Formula  Space group  Case  Theory  Remark  Result
θ-Al$_2$Cu  -  aluminum-site sodium, x_Na = 3.12%  HSE12  doubtful  average DOS within approximately ±0.4 eV of the Fermi level 0.285 states/eV per atom
Y$_3$Cu  P4/mmm, #123  copper-site gold, x_Au = 25%  DFT (r2SCAN)  -  average DOS within approximately ±0.4 eV of the Fermi level 1.281 states/eV per atom
YSi$_3$  I4/mmm, #139  yttrium-site molybdenum (12-fold site), 1 in every 8 substituted  r²SCAN-L  -  average DOS within approximately ±0.4 eV of the Fermi level 0.435 states/eV per atom
Y$_6$As$_3$TeS$_2$  C2/m, #12  neutral arsenic-site vacancy (site 1 of 2), supercell of 36 atoms  SOGGA  -  average DOS within approximately ±0.4 eV of the Fermi level 0.395 states/eV per atom
Zr2Cu3Al  Fmmm  -  AM05  -  average DOS within approximately ±0.4 eV of the Fermi level 0.603 states/eV per atom
Ta5W6Mo  Immm  -  DFT (LDA)  -  average DOS within approximately ±0.4 eV of the Fermi level 0.608 states/eV per atom
Ta$_2$VMoC$_2$  P3m1, #156  neutral native molybdenum interstitial, supercell of 24 atoms  hybrid DFT (HSE06)  -  average DOS within approximately ±0.4 eV of the Fermi level 0.360 states/eV per atom
AuCu$_2$Sn$_3$  P-3m1, #164  tin-site germanium (site 2 of 3), 1 in every 18 substituted  DFT (r2SCAN)  -  average DOS within approximately ±0.4 eV of the Fermi level 0.306 states/eV per atom
Cs$_2$CuAgCrTe$_4$  Cm, #8  -  AM05  -  average DOS within approximately ±0.4 eV of the Fermi level 0.458 states/eV per atom; spin polarization near E$_F$ 20.23 %; maximum local spin moment 3.198 μ_B
Ba$_3$LaTa$_2$O$_9$  P-3m1, #164  -  optB86b-vdW  -  average DOS within approximately ±0.4 eV of the Fermi level 0.216 states/eV per atom
Y3Zn9Al2  C2/m  neutral Y-on-Al antisite, 28-atom cell  DFT (r2SCAN)  -  average DOS within approximately ±0.4 eV of the Fermi level 0.429 states/eV per atom
MoSn$_5$  I4/mcm, #140  -  HISS  -  average DOS within approximately ±0.4 eV of the Fermi level 0.166 states/eV per atom
SrAu2ZnGa  I-4m2  Cd substituting for Ga, 1 in 5  r²SCAN+SOC  -  average DOS within approximately ±0.4 eV of the Fermi level 0.424 states/eV per atom
La$_2$Ir$_4$NiGe$_3$  P-4m2, #115  -  DFT (r2SCAN)  -  average DOS within approximately ±0.4 eV of the Fermi level 0.614 states/eV per atom
Zr6FeAs2  P-62m  Sn substituting for As, 1 in 6  DFT (PBEsol)  -  average DOS within approximately ±0.4 eV of the Fermi level 0.921 states/eV per atom
Y$_2$CoIn$_8$  Cmmm, #65  -  AM05  -  average DOS within approximately ±0.4 eV of the Fermi level 0.421 states/eV per atom